[r2SCAN+U] BaEr2CoO5 in Immm: Co quadrupolar coupling constant C_Q (absolute value) = 137 MHz, Co NQR frequency ν_NQR (highest line) = 29.2 MHz
[DFT-r2SCAN] RbCoHfS3 in P2_1/m: volume per atom = 23.2 Å3/atom